| formula | symmetry | theory | remark | result |
|---|---|---|---|---|
| Ni$_3$Cu | Pmmn | DFT-r2SCAN | - | single-crystal elastic constant C44 86.4 GPa; single-crystal elastic constant C55 57.9 GPa; single-crystal elastic constant C66 59.7 GPa |
| C$_{20}$H$_{16}$N$_2$O$_8$ | P-1 | r2SCAN+rVV10 | - | single-crystal elastic constant C11 26.0 GPa; single-crystal elastic constant C12 13.0 GPa; single-crystal elastic constant C13 8.5 GPa; single-crystal elastic constant C22 20.5 GPa; single-crystal elastic constant C23 9.7 GPa; single-crystal elastic constant C33 25.2 GPa |
| Co$_3$Ga$_2$Ge$_2$ | Immm | DFT-r2SCAN | - | single-crystal elastic constant C11 266 GPa; single-crystal elastic constant C12 74.1 GPa; single-crystal elastic constant C13 124 GPa; single-crystal elastic constant C22 252 GPa; single-crystal elastic constant C23 103 GPa; single-crystal elastic constant C33 258 GPa |
| C$_8$H$_{22}$I$_4$N$_2$Pb | P2$_1$/c | r2SCAN+rVV10 | - | single-crystal elastic constant C44 7.2 GPa; single-crystal elastic constant C55 7.7 GPa; single-crystal elastic constant C66 2.6 GPa; single-crystal elastic constant C15 1.8 GPa; single-crystal elastic constant C25 -1.8 GPa; single-crystal elastic constant C35 2.1 GPa |
| Cr$_3$Fe | Pm-3n | DFT-r2SCAN | - | single-crystal elastic constant C11 291 GPa; single-crystal elastic constant C12 6.7 GPa; single-crystal elastic constant C44 89.2 GPa |
| PbS2 | Pnnm | r2SCAN+rVV10 | elastically unstable | single-crystal elastic constant C44 -1.6 GPa; single-crystal elastic constant C55 4.6 GPa; single-crystal elastic constant C66 11.0 GPa |
| YNbPd$_2$Sn$_2$ | Pmn2$_1$ | DFT-r2SCAN | - | single-crystal elastic constant C11 193 GPa; single-crystal elastic constant C12 75.3 GPa; single-crystal elastic constant C13 85.7 GPa; single-crystal elastic constant C22 182 GPa; single-crystal elastic constant C23 81.4 GPa; single-crystal elastic constant C33 179 GPa |
| SiPN3 | P21 | DFT-r2SCAN | - | single-crystal elastic constant C44 76.7 GPa; single-crystal elastic constant C55 90.8 GPa; single-crystal elastic constant C66 154 GPa; single-crystal elastic constant C15 3.6 GPa; single-crystal elastic constant C25 -2.3 GPa; single-crystal elastic constant C35 -1.0 GPa |
| BaCu$_2$(TeO$_3$)$_2$Cl$_2$ | P2$_1$ | DFT-r2SCAN | - | single-crystal elastic constant C11 93.2 GPa; single-crystal elastic constant C12 23.5 GPa; single-crystal elastic constant C13 26.0 GPa; single-crystal elastic constant C22 53.1 GPa; single-crystal elastic constant C23 41.5 GPa; single-crystal elastic constant C33 85.0 GPa |
| Sc$_3$MgN | P2$_1$/m | DFT-r2SCAN | - | single-crystal elastic constant C11 171 GPa; single-crystal elastic constant C12 43.9 GPa; single-crystal elastic constant C13 19.0 GPa; single-crystal elastic constant C22 174 GPa; single-crystal elastic constant C23 20.6 GPa; single-crystal elastic constant C33 146 GPa |
| ZrRhPdCu | Pmmm | DFT-r2SCAN | - | single-crystal elastic constant C11 279 GPa; single-crystal elastic constant C12 164 GPa; single-crystal elastic constant C13 139 GPa; single-crystal elastic constant C22 268 GPa; single-crystal elastic constant C23 132 GPa; single-crystal elastic constant C33 263 GPa |
| YRuO$_3$ | Pnma | DFT-r2SCAN | - | single-crystal elastic constant C11 385 GPa; single-crystal elastic constant C12 168 GPa; single-crystal elastic constant C13 188 GPa; single-crystal elastic constant C22 310 GPa; single-crystal elastic constant C23 118 GPa; single-crystal elastic constant C33 259 GPa |